| formula | case | theory | remark | result |
|---|---|---|---|---|
| clean Si(100)-p(2×2) with buckled dimers | band of the antisymmetric deformation of CH3 bonded to C (mixed with the antisymmetric deformation of CH3 bonded to N; scissor of CH2 bonded to C and N; 8 modes per cell) at the reacting site after the step Hf(NEtMe)4 → Hf(NEtMe)3* + NEtMe*, 1.2 nm² per periodic cell | rev-vdW-DF2 | not checked against measurements; the product may have lower forms | integrated IR absorption intensity per cell, polarised along the surface normal 1.5 km/mol |
| alpha-cristobalite SiO2 (101) surface carrying 4.9 × 10¹⁴ NH2/cm² | band of the scissor of CH2 bonded to C and N (mixed with the antisymmetric deformation of CH3 bonded to N; antisymmetric deformation of CH3 bonded to C; 2 modes per cell) at the reacting site after the step N-H* + Hf(NEtMe)4 → N-Hf(NEtMe)3* + HNEtMe, 1.6 nm² per periodic cell | r2SCAN+rVV10 | not checked against measurements; one of several forms of this termination; the product may have lower forms | integrated IR absorption intensity per cell, polarised along the surface normal 3.0 km/mol |
| β-Si3N4(0001) with 6.0 NH2 and 6.0 NH per nm² | band of the bend of NH bonded to two Si (the 2nd highest in wavenumber of 3 such; one mode per cell) at the reacting site after the step N-H* + SiMe3Cl → N-SiMe2Cl* + CH4, 1.5 nm² cell | GGA-PBEsol | not checked against measurements; the product may have lower forms; rough, from few k-points | sum of the two in-plane components of the infrared intensity per cell 220 km/mol |
| H:Si0.5Ge0.5(100)-2×1 with both atoms of every dimer singly H-terminated | band of the Mo-Si stretch of Si bonded to two Ge, Mo and Si (mixed with the motion of the slab's own bonds; one mode per cell) at the reacting site after the step Si-H* + MoO2Cl2 → Si-MoO2Cl* + HCl, 1.2 nm² per periodic cell | GGA-PBEsol | not checked against measurements; one random arrangement of the alloy; the product may have lower forms; less sure, as it couples to atoms that were held | integrated IR absorption intensity per cell, polarised along the surface normal 0.6 km/mol |